1. Mn1 Ni6 Pt5 (P4/mmm), ε_biax = +2% in the (001) plane, all other strains zero: r2SCAN mean nearest-neighbour (NN) spacing 2.623 Å, min. Pt–1NN distance 2.632 Å, distance from Pt to its farthest first-shell neighbor 2.771 Å
2. Co1 Cu2 (I4/mmm), ε_biax = +2% in the (110) plane, all other strains zero: PBEsol mean nearest-neighbour (NN) spacing 2.484 Å, min. Co–1NN distance 2.484 Å, distance from Co to its farthest first-shell neighbor 2.568 Å
3. CdAs (Pbca), +1.6% biaxial strain in the (001) plane, other dimensions held: PBEsol mean nearest-neighbour (NN) spacing 2.564 Å, min. Cd–1NN distance 2.661 Å, distance from Cd to its farthest first-shell neighbor 3.070 Å
4. Cd1 Hg2 Se1 Te2 (I-4m2), lattice fixed to that of Hg2ZnSeTe2: PBE mean nearest-neighbour (NN) spacing 2.736 Å, ⟨d_NN⟩ (Cd site, 4-fold coordination) 2.792 Å